Cr2CuN (Pmmn) | GGA-PBEsol | calculated energy gap: 0.00 eV
Mg3Ag3Zn2 (Immm), (100)-oriented surface, slab thickness = 6.7 Å | HSE06 | near-Fermi-level density of states (DOS, window half-width ≈ 0.2 eV): 0.256 states/eV per atom